Calculations on the (11-20) facet of Sc4GaC2Bi (P-6m2, hexagonal) (5.0 Å thick film) with HSE06 yield a computed band gap of 0.00 eV.
Calculations on CaAl2O4 (P21/m) with LDA yield a computed band gap of 4.95 eV.
With vdW-DF2, we obtain for CoIr3 (Pm-3m, cubic) a computed band gap of 0.00 eV.
Calculations on the (0 1 0) facet of LaO2 (C2/m, monoclinic) (6.1 Å thick film) with HSE06 yield a computed band gap of 3.47 eV.